Calculated properties

Ti12PtIn3 (P4/mmm), neutral antisite Pt on the In sublattice (Pt_In) (site 2 of 2), 32-atom cell | r²SCAN+rVV10 | electronic DOS in a window of about ±0.4 eV centered on the Fermi energy 1.284 states/eV per atom
CaH4O2Br2 (C2/m) | GGA-PBEsol | formation energy -1.48 eV atom⁻¹
Zr2TiS3Se3 (Cm), 2D sheet, 2 layers | r²SCAN+rVV10+SOC | electron affinity χ 5.52 eV
W2Si (I4/mcm), Ga on the Si site (Ga_Si), 1 in 8 | PET-OMat-S (machine-learned potential) | energy of substitution 1.27 eV
FeCo4Ni7 (P-1), (001) surface, 18.0 Å film | GGA-PBEsol | magnetic moment per atom 1.17 μB per atom
CaZrP (100) surface (P4/nmm), 10.3 Å film | GGA-PBEsol | surface energy 1.31 J/m2
ZnAlSbTe (R3m) | TM | computed minimum direct energy gap 1.369 eV
Co8Fe3Ru3Ni2 (Fmm2) | GGA-PBEsol | formation energy 0.10 eV atom⁻¹
Ru2Si (001) surface (C2/m), 16.2 Å film | r²SCAN | average nearest-neighbor distance 2.385 Å | film thickness t from the outermost nuclear positions 14.42 Å | smallest interatomic separation 2.293 Å
ZrNbSb (Pnma), neutral Sb monovacancy (V_Sb), 24-atom cell, from the pure elements | SOGGA11 (remark: doubtful: it includes the strain energy of another functional's geometry) | defect formation energy 3.60 eV
GeSiN2O (Pc), C on the N site (C_N) (site 1 of 4), 1 in 16 | r²SCAN | energy of substitution 3.18 eV
Hf2SnS4Se2 (Cm), 2D sheet, 2 layers | HSE06+D3 | computed minimum direct energy gap 2.066 eV
cobalt yellow (K3CoN6O12), neutral N monovacancy (V_N), 44-atom cell | DD-RSH-CAM | computed largest spacing between adjacent energy levels near the Fermi level 6.442 eV | computed HOMO-LUMO energy gap ΔEHL 6.442 eV | net spin magnetic moment per cell 1 Bohr magnetons | highest spin magnetic moment among all atomic sites 0.431 Bohr magnetons
RbLiRuF6 (11-20) surface (P312), 10.6 Å film | r²SCAN | computed Eg 0.17 eV
BaRhTeO6 (P312) | MACE-MPA-0 (machine-learned potential) | frequency of the lowest Γ-point optical mode (negative values denote imaginary frequencies) 85.24 cm⁻¹
Rb3LuF6 (C2/m) | HSE | unit-cell edge length a 11.40 Å | cell length b 6.662 Å | lattice parameter c 6.718 Å